crystal	symmetry	case	functional	remark	result
Ti₂HfSr₃O₉	P4/mmm	-	GGA-PBEsol	-	lowest Γ-point phonon frequency excluding acoustic modes (imaginary reported as negative) -171.8 cm^-1
WTi	Cmmm	uniaxially strained by +3% along [010], zero transverse strain	EAM (force field)	-	lowest Γ-point phonon frequency excluding acoustic modes (imaginary reported as negative) 76.60 cm^-1
ordered W₀.₅Mo₀.₅Se₂	-	nanosheet, +4% in-plane biaxial strain	MACE-MPA-0 (machine-learned potential)	-	lowest Γ-point phonon frequency excluding acoustic modes (imaginary reported as negative) 86.01 cm^-1
GeSSe	P2/m	-	PBE+D3(BJ)	-	lowest Γ-point phonon frequency excluding acoustic modes (imaginary reported as negative) 79.53 cm^-1
ZrGeSiO₆	P2	-	rigid-ion Morse (force field)	-	lowest Γ-point phonon frequency excluding acoustic modes (imaginary reported as negative) -38.63 cm^-1
TaScSn₂O₆	Amm2	-	MACE-MPA-0 (machine-learned potential)	-	lowest Γ-point phonon frequency excluding acoustic modes (imaginary reported as negative) 52.79 cm^-1
ordered InP₀.₅As₀.₅	P3m1	biaxially strained by +2% in the (0001) plane	GFN1-xTB (tight binding)	-	lowest Γ-point phonon frequency excluding acoustic modes (imaginary reported as negative) 19.51 cm^-1
ScAl2N3	P3m1	+2% biaxial strain in the (0001) plane	GGA-PBEsol	-	lowest Γ-point phonon frequency excluding acoustic modes (imaginary reported as negative) 129.0 cm^-1; average high-frequency dielectric constant 5.668
Co₅Rh₂Ru₂Ta₃	Pmm2	-	MACE-MPA-0 (machine-learned potential)	-	lowest Γ-point phonon frequency excluding acoustic modes (imaginary reported as negative) 83.04 cm^-1
cadmoselite (CdSe)	-	biaxially strained by +1.5% in the (0001) plane, cell otherwise fixed	vdW-DF-C09	-	lowest Γ-point phonon frequency excluding acoustic modes (imaginary reported as negative) 26.71 cm^-1
BeLiSb	P6₃/mmc	-	GGA-PBE	-	lowest Γ-point phonon frequency excluding acoustic modes (imaginary reported as negative) -83.50 cm^-1; average high-frequency dielectric constant 14.73; polarization-averaged long-wavelength refractive index 3.838
FeSi-type RuSi	P2₁3	-	PET-OMat-S (machine-learned potential)	-	lowest Γ-point phonon frequency excluding acoustic modes (imaginary reported as negative) 131.0 cm^-1
HfZrV2O8	C222	-	CHGNet 0.3.0 (machine-learned potential)	-	lowest Γ-point phonon frequency excluding acoustic modes (imaginary reported as negative) -414.2 cm^-1
ordered GaSe₀.₅S₀.₅	P6₃mc	uniaxially strained by -1% along [1-100]	PBE+D3(BJ)	-	lowest Γ-point phonon frequency excluding acoustic modes (imaginary reported as negative) 21.50 cm^-1
Bi₃Sb	R3m	biaxially strained by +1.5% in the (0001) plane	GGA-PBEsol	-	lowest Γ-point phonon frequency excluding acoustic modes (imaginary reported as negative) 48.48 cm^-1
Hf4CoCu	C2/m	-	MACE-MPA-0 (machine-learned potential)	-	lowest Γ-point phonon frequency excluding acoustic modes (imaginary reported as negative) -40.16 cm^-1
ordered W₀.₅Mo₀.₅SSe	Pm	-	PET-OMAD-S+D3(BJ) (machine-learned potential)	-	lowest Γ-point phonon frequency excluding acoustic modes (imaginary reported as negative) 32.92 cm^-1
ordered TiSi₀.₅Ge₀.₅	Pmmm	-	PET-OMAD-S (machine-learned potential)	-	lowest Γ-point phonon frequency excluding acoustic modes (imaginary reported as negative) 118.5 cm^-1
BaPbAsI	Pmm2	-	GGA-PBEsol	-	lowest Γ-point phonon frequency excluding acoustic modes (imaginary reported as negative) -30.98 cm^-1
InGaSeTe	Fmmm	-	GGA-PBEsol	-	lowest Γ-point phonon frequency excluding acoustic modes (imaginary reported as negative) -48.59 cm^-1
fluorite-type CuAl₂	-	under an applied pressure of 20 GPa	EAM (force field)	-	lowest Γ-point phonon frequency excluding acoustic modes (imaginary reported as negative) 286.4 cm^-1
Mn₂YBaO₅	P4/mmm	-	PET-OMat-S (machine-learned potential)	not the ground state	lowest Γ-point phonon frequency excluding acoustic modes (imaginary reported as negative) 29.28 cm^-1
tetradymite-type Sb₂SeTe₂	-	-	PBE+D3(BJ)	-	lowest Γ-point phonon frequency excluding acoustic modes (imaginary reported as negative) 49.44 cm^-1
GeSc₂Se₂Te₂	Imm2	-	PET-OMAD-S (machine-learned potential)	-	lowest Γ-point phonon frequency excluding acoustic modes (imaginary reported as negative) -69.75 cm^-1